Computed values

Task: estimate the SOGGA result for Y3FeMg5 in No. 189 (remark: not the ground state).
Answer: V/N 24.0 Å³/atom

Q: What does r2SCAN+rVV10 give for SnSi7C3Ge5 in No. 160?
A: The V/N is 17.6 Å³/atom.

Q: What does DFT (r2SCAN) give for La2Ni4CuSi3 in P-4m2 (-1% biaxial strain in the (110) plane)?
A: The V/N is 16.0 Å³/atom.

Q: What does r2SCAN+rVV10 give for Sn4H8N2S2 in No. 15 ((001)-plane biaxial strain: +2%)?
A: The V/N is 16.8 Å³/atom.